V2Sr2O7 in P-1, No. 2, neutral Va(O) (site 1 of 7), cell size N_atoms = 44
functional: PBEsol
theoretical gap between the highest occupied and lowest unoccupied levels: 0.000 eV

Ga3N2As in P6_3mc, No. 186
functional: r2SCAN
theoretical gap between the highest occupied and lowest unoccupied levels: 0.000 eV

tetragonal InTe in I4/mcm, No. 140, Hf(In) (10-fold site), on 1 of 16 sublattice sites
functional: r2SCAN
theoretical gap between the highest occupied and lowest unoccupied levels: 0.000 eV

Sn3Pb4Se7 in C2/m, No. 12, Sb(Pb) (site 2 of 2), on 1 of 12 sublattice sites
functional: PBEsol
theoretical gap between the highest occupied and lowest unoccupied levels: 0.000 eV

AuAg3Se2 in R32, No. 155
functional: PBEsol
theoretical gap between the highest occupied and lowest unoccupied levels: 0.000 eV

SnSr2O4 in P4_2/ncm, No. 138, Re(Sr), on 1 of 8 sublattice sites
functional: r2SCAN+D3(BJ)-ATM
theoretical gap between the highest occupied and lowest unoccupied levels: 0.812 eV

Mn3Nb6O11 in P-3m1, No. 164, neutral Va(Nb), cell size N_atoms = 40
functional: PBEsol
remark: not the ground state
theoretical gap between the highest occupied and lowest unoccupied levels: 0.048 eV

GaIn2Sb3 in P3m1, No. 156, Ge(Sb) (site 4 of 6), on 1 of 18 sublattice sites
functional: HSE06
theoretical gap between the highest occupied and lowest unoccupied levels: 0.000 eV

Al4Ga4AsSb7 in Cm, No. 8, Cd(Ga) (site 2 of 4), x_Cd = 25%
functional: HLE16
theoretical gap between the highest occupied and lowest unoccupied levels: 0.000 eV

Sc4N2Se3 in C2/m, No. 12, neutral Va(Sc) (3-fold site), cell size N_atoms = 27
functional: PBE0-1/3
theoretical gap between the highest occupied and lowest unoccupied levels: 1.872 eV
total spin magnetic moment of the cell: 3 μ_B
largest local spin magnetic moment μ_spin: 0.700 μ_B

MoOCl4 in I4, No. 79, N(O), on 1 of 4 sublattice sites
functional: r2SCAN+D3(BJ)
remark: doubtful: the cell's symmetry or starting geometry may have kept it from a lower structure
theoretical gap between the highest occupied and lowest unoccupied levels: 0.000 eV

PdP2 in Pa-3, No. 205, Ag(Pd), x_Ag = 25%
functional: PBEsol
theoretical gap between the highest occupied and lowest unoccupied levels: 0.000 eV